When CrNi4Cu2Si (I4/mmm, no. 139) is calculated with GGA-PBE, the atomic volume is 11.4 Å^3/atom.

We ran LDA against the same mixture on TaO2 (P21/c, no. 14) (compare: mixture) and found that its formation energy with respect to competing phases (LDA) is 10 meV per atom.

We ran r²SCAN+U on Rb3Mn3O2F8 (Amm2) and found that its calculated band gap E_g is 0.18 eV.

When Hf3CoB2 (Amm2) is calculated with r²SCAN, the largest atomic magnetic moment is 1.43 Bohr magnetons, the saturation magnetization is 0.00 T, the magnitude of the spin polarization at the Fermi level is 0.0 % and the energy gain of the FM state over the most stable alternative spin configuration is -2 meV per magnetic atom.